Computed values

Crystal, Space group, Functional, Hill-averaged shear modulus G_H [GPa], Young's modulus E in the Hill approximation [GPa], Highest Gamma-point phonon wavenumber of the calculated cell [cm⁻¹], Polycrystalline Poisson's ratio ν (Hill average), Empirical-model Hv [GPa], Isotropic aggregate V_P [km/s]
Al4P3N, P-43m, GFN1-xTB (tight binding), 36.56, 94.08, 382.9, 0.287, 5.520, 7.250